DFT results

formula; space group; functional; result; observed
RuRh₃; #123; SevenNet-0 (machine-learned potential); "elastic stiffness coefficient c44 76.96 GPa; polycrystalline Poisson's ratio ν (Hill average) 0.397; polycrystalline longitudinal elastic wave velocity v_l 5.226 km/s; speed of sound (shear waves, polycrystal) 2.158 km/s; θ_D from elastic constants 300.2 K"; Rh0.75Ru0.25 (alloy, Fm-3m): Debye temperature = 396.9 K (calorimetric, from 1.4 to 4.2 K data, low-temperature specific heat)
Ti2InS; R-3m; MACE-MPA-0 (machine-learned potential); "elastic stiffness coefficient c44 41.57 GPa; polycrystalline Poisson's ratio ν (Hill average) 0.311"; -
ordered Hf₀.₅Ti₀.₅Pd₂Al; #187; PET-MAD-S 1.6 (machine-learned potential); "elastic stiffness coefficient c44 41.69 GPa; polycrystalline Poisson's ratio ν (Hill average) 0.333; polycrystalline longitudinal elastic wave velocity v_l 5.072 km/s; speed of sound (shear waves, polycrystal) 2.536 km/s; θ_D from elastic constants 334.3 K"; -
CaCuIn; #189; PET-OMat-S (machine-learned potential); "elastic stiffness coefficient c44 34.28 GPa; polycrystalline Poisson's ratio ν (Hill average) 0.291; polycrystalline longitudinal elastic wave velocity v_l 3.874 km/s; speed of sound (shear waves, polycrystal) 2.102 km/s; θ_D from elastic constants 247.4 K"; -
Y2RuCo; Fm-3m; GGA-PBEsol; "elastic stiffness coefficient c44 41.06 GPa; polycrystalline Poisson's ratio ν (Hill average) 0.312; polycrystalline longitudinal elastic wave velocity v_l 4.853 km/s; speed of sound (shear waves, polycrystal) 2.536 km/s; θ_D from elastic constants 320.1 K"; -
Ta₅Mo; #123; PET-OMat-S (machine-learned potential); "elastic stiffness coefficient c44 38.28 GPa; polycrystalline Poisson's ratio ν (Hill average) 0.399; polycrystalline longitudinal elastic wave velocity v_l 4.027 km/s; speed of sound (shear waves, polycrystal) 1.649 km/s; θ_D from elastic constants 212.9 K"; -
Sr₄CaCdP₂Bi₂; #123; SevenNet-l3i5 (machine-learned potential); "elastic stiffness coefficient c44 15.06 GPa; highest Γ-point phonon frequency of the simulation cell 393.1 cm⁻¹; polycrystalline Poisson's ratio ν (Hill average) 0.294; polycrystalline longitudinal elastic wave velocity v_l 3.896 km/s; speed of sound (shear waves, polycrystal) 2.105 km/s; θ_D from elastic constants 213.9 K"; -
AlGe₂Sb; #122; GGA-PBEsol; "elastic stiffness coefficient c44 41.73 GPa; highest Γ-point phonon frequency of the simulation cell 361.3 cm⁻¹; polycrystalline Poisson's ratio ν (Hill average) 0.256; empirically predicted hardness H_V 4.981 GPa; polycrystalline longitudinal elastic wave velocity v_l 4.654 km/s; speed of sound (shear waves, polycrystal) 2.665 km/s"; -
ordered Hf₀.₈Ti₀.₂C; #87; MACE-MPA-0 (machine-learned potential); "elastic stiffness coefficient c44 188.2 GPa; polycrystalline Poisson's ratio ν (Hill average) 0.207; polycrystalline longitudinal elastic wave velocity v_l 6.890 km/s; speed of sound (shear waves, polycrystal) 4.190 km/s; θ_D from elastic constants 598.7 K"; -
Hg₂ZnTe₃; #119; GGA-PBEsol; "elastic stiffness coefficient c44 23.42 GPa; polycrystalline Poisson's ratio ν (Hill average) 0.335; polycrystalline longitudinal elastic wave velocity v_l 3.016 km/s; speed of sound (shear waves, polycrystal) 1.503 km/s; θ_D from elastic constants 157.8 K"; -
MgPt₄Pd₄; #139; EAM (force field); "elastic stiffness coefficient c44 73.41 GPa; polycrystalline Poisson's ratio ν (Hill average) 0.381; polycrystalline longitudinal elastic wave velocity v_l 4.136 km/s; speed of sound (shear waves, polycrystal) 1.813 km/s; θ_D from elastic constants 246.0 K"; -
RhAuIn₄; #123; SevenNet-0 (machine-learned potential); "elastic stiffness coefficient c44 14.78 GPa; polycrystalline Poisson's ratio ν (Hill average) 0.397; polycrystalline longitudinal elastic wave velocity v_l 3.179 km/s; speed of sound (shear waves, polycrystal) 1.313 km/s; θ_D from elastic constants 154.7 K"; -
In₂Al₄P₅As; #156; PET-OMat-S (machine-learned potential); "elastic stiffness coefficient c44 33.65 GPa; polycrystalline Poisson's ratio ν (Hill average) 0.267; empirically predicted hardness H_V 5.894 GPa"; -
Fe₄RhPd₄; #139; PET-OMat-S (machine-learned potential); "elastic stiffness coefficient c44 79.41 GPa; polycrystalline Poisson's ratio ν (Hill average) 0.335; polycrystalline longitudinal elastic wave velocity v_l 4.832 km/s; speed of sound (shear waves, polycrystal) 2.405 km/s; θ_D from elastic constants 333.8 K"; -
Sr₂SbBr; #141; GGA-PBEsol; "elastic stiffness coefficient c44 12.00 GPa; polycrystalline Poisson's ratio ν (Hill average) 0.240; polycrystalline longitudinal elastic wave velocity v_l 3.377 km/s; speed of sound (shear waves, polycrystal) 1.975 km/s; θ_D from elastic constants 199.5 K; m_h* (harmonic average over directions) 0.337 m_0"; -
Ti₃VAl₂C₂; #164; PET-MAD-S 1.6 (machine-learned potential); "elastic stiffness coefficient c44 126.1 GPa; polycrystalline Poisson's ratio ν (Hill average) 0.165"; -
Sr₄MgIn₃; #166; PET-OMat-S (machine-learned potential); "elastic stiffness coefficient c44 11.05 GPa; polycrystalline Poisson's ratio ν (Hill average) 0.286; polycrystalline longitudinal elastic wave velocity v_l 3.121 km/s; speed of sound (shear waves, polycrystal) 1.708 km/s; θ_D from elastic constants 174.4 K"; -
Cd₅OS₄; #119; SevenNet-0 (machine-learned potential); "elastic stiffness coefficient c44 21.26 GPa; polycrystalline Poisson's ratio ν (Hill average) 0.380; polycrystalline longitudinal elastic wave velocity v_l 4.015 km/s; speed of sound (shear waves, polycrystal) 1.766 km/s; θ_D from elastic constants 205.2 K"; -
Mg₂YAg; #44; SevenNet-0 (machine-learned potential); "elastic stiffness coefficient c44 19.80 GPa; polycrystalline Poisson's ratio ν (Hill average) 0.382; polycrystalline longitudinal elastic wave velocity v_l 3.790 km/s; speed of sound (shear waves, polycrystal) 1.654 km/s; θ_D from elastic constants 196.2 K"; -
CoAuCuSn₃; #164; PET-OMat-S (machine-learned potential); "elastic stiffness coefficient c44 43.26 GPa; polycrystalline Poisson's ratio ν (Hill average) 0.343; polycrystalline longitudinal elastic wave velocity v_l 3.677 km/s; speed of sound (shear waves, polycrystal) 1.797 km/s; θ_D from elastic constants 222.4 K"; -
ordered MgSe₀.₅Te₀.₅; #122; PET-OMat-S (machine-learned potential); "elastic stiffness coefficient c44 19.44 GPa; polycrystalline Poisson's ratio ν (Hill average) 0.348; polycrystalline longitudinal elastic wave velocity v_l 4.107 km/s; speed of sound (shear waves, polycrystal) 1.981 km/s; θ_D from elastic constants 212.1 K"; -
MgZr₄N₅; #87; MACE-MPA-0 (machine-learned potential); "elastic stiffness coefficient c44 125.2 GPa; highest Γ-point phonon frequency of the simulation cell 454.7 cm⁻¹; polycrystalline Poisson's ratio ν (Hill average) 0.246; polycrystalline longitudinal elastic wave velocity v_l 7.805 km/s; speed of sound (shear waves, polycrystal) 4.532 km/s; θ_D from elastic constants 656.0 K"; -
VRu₃Ge₂; #123; PET-OMat-S (machine-learned potential); "elastic stiffness coefficient c44 67.69 GPa; polycrystalline Poisson's ratio ν (Hill average) 0.338; polycrystalline longitudinal elastic wave velocity v_l 5.628 km/s; speed of sound (shear waves, polycrystal) 2.781 km/s; θ_D from elastic constants 386.9 K"; -
FePd₂Cu; #139; EAM (force field); "elastic stiffness coefficient c44 78.28 GPa; polycrystalline Poisson's ratio ν (Hill average) 0.370; polycrystalline longitudinal elastic wave velocity v_l 4.668 km/s; speed of sound (shear waves, polycrystal) 2.118 km/s; θ_D from elastic constants 299.2 K"; -
Ba2Ag6In; P-3m1; GGA-PBEsol; "elastic stiffness coefficient c44 23.65 GPa; highest Γ-point phonon frequency of the simulation cell 134.2 cm⁻¹; polycrystalline Poisson's ratio ν (Hill average) 0.393; polycrystalline longitudinal elastic wave velocity v_l 2.981 km/s; speed of sound (shear waves, polycrystal) 1.253 km/s; θ_D from elastic constants 146.7 K"; -
Mo₄Rh₅Zn; #123; PET-MAD-S 1.6 (machine-learned potential); "elastic stiffness coefficient c44 135.4 GPa; polycrystalline Poisson's ratio ν (Hill average) 0.297; polycrystalline longitudinal elastic wave velocity v_l 5.651 km/s; speed of sound (shear waves, polycrystal) 3.034 km/s; θ_D from elastic constants 415.6 K"; -
Ta₅W₄Ru; #123; SevenNet-0 (machine-learned potential); "elastic stiffness coefficient c44 45.82 GPa; polycrystalline Poisson's ratio ν (Hill average) 0.422; polycrystalline longitudinal elastic wave velocity v_l 4.236 km/s; speed of sound (shear waves, polycrystal) 1.558 km/s; θ_D from elastic constants 205.2 K"; -
MgLaPd2Al; P4/nmm; SevenNet-0 (machine-learned potential); "elastic stiffness coefficient c44 15.96 GPa; polycrystalline Poisson's ratio ν (Hill average) 0.427; polycrystalline longitudinal elastic wave velocity v_l 3.723 km/s; speed of sound (shear waves, polycrystal) 1.331 km/s; θ_D from elastic constants 164.0 K"; -
CrIr₃; #194; SevenNet-0 (machine-learned potential); "elastic stiffness coefficient c44 65.66 GPa; polycrystalline Poisson's ratio ν (Hill average) 0.383; polycrystalline longitudinal elastic wave velocity v_l 4.644 km/s; speed of sound (shear waves, polycrystal) 2.020 km/s; θ_D from elastic constants 282.8 K"; -
ordered Ta₀.₅Nb₀.₅MoP₂; #156; MACE-MPA-0 (machine-learned potential); "elastic stiffness coefficient c44 158.5 GPa; polycrystalline Poisson's ratio ν (Hill average) 0.252"; -
Ba2Pt3Cu; R-3m; SevenNet-0 (machine-learned potential); "elastic stiffness coefficient c44 22.65 GPa; polycrystalline Poisson's ratio ν (Hill average) 0.365; polycrystalline longitudinal elastic wave velocity v_l 3.279 km/s; speed of sound (shear waves, polycrystal) 1.511 km/s; θ_D from elastic constants 182.0 K"; -
ordered Mg₀.₅Hg₀.₂₅Zn₀.₂₅S; #121; GGA-PBEsol; "elastic stiffness coefficient c44 28.85 GPa; polycrystalline Poisson's ratio ν (Hill average) 0.354; polycrystalline longitudinal elastic wave velocity v_l 4.686 km/s; speed of sound (shear waves, polycrystal) 2.230 km/s; θ_D from elastic constants 265.4 K"; -